compound, symmetry, case, theory, remark, result
MoNi6Al, P4/mmm, "neutral Mo vacancy, 32-atom cell", DFT-PBEsol, -, electronic density of states near the Fermi level (within about 0.4 eV) 0.782 states/eV per atom
ScHf₅N₅, No. 2, -, r2SCAN+SOC, -, electronic density of states near the Fermi level (within about 0.4 eV) 0.309 states/eV per atom
LaPtPdIn, No. 187, "Au-for-Pt substitution, 1 in every 8 substituted", WC, -, electronic density of states near the Fermi level (within about 0.4 eV) 0.506 states/eV per atom
Sr₂Ag₄BiSb₃, No. 21, "As-for-Sb substitution (4-fold site), 1 in every 9 substituted", r2SCAN+D3(BJ)-ATM, doubtful, electronic density of states near the Fermi level (within about 0.4 eV) 0.231 states/eV per atom
LaAg₂Al₃, No. 191, "Y-for-La substitution, 1 in every 9 substituted", r2SCAN-L, -, electronic density of states near the Fermi level (within about 0.4 eV) 0.296 states/eV per atom
Ga3N2As, P3m1, "Cd substituting for Ga (site 3 of 6), 1 in 18", SOGGA, -, electronic density of states near the Fermi level (within about 0.4 eV) 0.076 states/eV per atom
CaMg₂La, No. 225, "neutral Mg on the Ca site, 32-site supercell", DFT (r2SCAN), -, electronic density of states near the Fermi level (within about 0.4 eV) 0.791 states/eV per atom
IrIn₃, No. 136, "Tl-for-In substitution (2-fold site), 1 in every 24 substituted", hybrid DFT (HSE06), -, electronic density of states near the Fermi level (within about 0.4 eV) 0.208 states/eV per atom
BaPd₆Ge₄, No. 187, "Si-for-Ge substitution (9-fold site), 1 in every 12 substituted", r2SCAN+SOC, -, electronic density of states near the Fermi level (within about 0.4 eV) 0.414 states/eV per atom
Sc₃Cu₂Zn, No. 123, "Pd-for-Cu substitution, dopant: Pd, 25%", DFT-PBEsol, -, electronic density of states near the Fermi level (within about 0.4 eV) 0.804 states/eV per atom
SrPd₂Bi₂, No. 2, "neutral Pd interstitial, 30-site supercell", DFT (r2SCAN), -, electronic density of states near the Fermi level (within about 0.4 eV) 0.439 states/eV per atom
WPd6Zn, P4/mmm, "neutral Pd vacancy (next to 8 Pd, 2 W and 2 Zn), 32-atom cell", HISS, -, electronic density of states near the Fermi level (within about 0.4 eV) 0.265 states/eV per atom
Nb3S4, P63/m, "Li substituting for Nb, 1 in 12", r2SCAN+rVV10, -, electronic density of states near the Fermi level (within about 0.4 eV) 0.367 states/eV per atom
TaNbCo₃Al₃, No. 99, "neutral Ta on the Nb site, 32-site supercell", HISS, -, electronic density of states near the Fermi level (within about 0.4 eV) 0.341 states/eV per atom; spin polarization ratio near the Fermi energy 7.77 %; total spin moment per cell 19.76 Bohr magnetons; maximum atom-resolved spin moment 2.187 Bohr magnetons
Y₈AsP₃Te₄, No. 166, "Lu-for-Y substitution (next to 1 As, 2 P and 3 Te), 1 in every 16 substituted", hybrid DFT (HSE06), -, electronic density of states near the Fermi level (within about 0.4 eV) 0.302 states/eV per atom
Cu₃AsSe₄, No. 31, "neutral Se interstitial, 32-site supercell", hybrid DFT (HSE06), -, electronic density of states near the Fermi level (within about 0.4 eV) 0.225 states/eV per atom
Ti₂V₃Mo₂, No. 12, -, hybrid DFT (HSE06), -, electronic density of states near the Fermi level (within about 0.4 eV) 0.956 states/eV per atom
Mg6In2Ga, P-62m, "neutral Ga interstitial, 27-atom cell", DFT-PBEsol, -, electronic density of states near the Fermi level (within about 0.4 eV) 0.338 states/eV per atom
Mg2Y2Rh4Sn3Si, Cm, -, hybrid DFT (HSE06), -, electronic density of states near the Fermi level (within about 0.4 eV) 0.376 states/eV per atom
CaYSc2Se4, P2/m, -, vdW-DF3-opt1, -, electronic density of states near the Fermi level (within about 0.4 eV) 0.525 states/eV per atom
Mg₂RhAu, No. 123, "Cu-for-Au substitution, 1 in every 8 substituted", DFT (r2SCAN), -, electronic density of states near the Fermi level (within about 0.4 eV) 0.279 states/eV per atom
BaPd₄Bi₂, No. 136, "Sn-for-Bi substitution, 1 in every 8 substituted", DFT-PBEsol, -, electronic density of states near the Fermi level (within about 0.4 eV) 0.560 states/eV per atom
Y₃Rh₂AuIn₃, No. 157, "neutral In on the Rh site, 27-site supercell", DFT-PBEsol, -, electronic density of states near the Fermi level (within about 0.4 eV) 0.582 states/eV per atom
Ti₂VCN₂, No. 107, "neutral vanadium-site vacancy, 30-site supercell", r2SCAN+rVV10, -, electronic density of states near the Fermi level (within about 0.4 eV) 0.329 states/eV per atom